DFT results

ScMgPd4In2 (space group R-3m) | r2SCAN | Sc–Pd nearest-neighbor distance: 2.76 Å | Mg–Pd nearest-neighbor distance: 2.78 Å | Pd–In nearest-neighbor distance: 2.79 Å
AlVMoO6 (space group P42nm) | r2SCAN+U | Al–O nearest-neighbor distance: 1.87 Å | V–O nearest-neighbor distance: 1.89 Å | Mo–O nearest-neighbor distance: 1.91 Å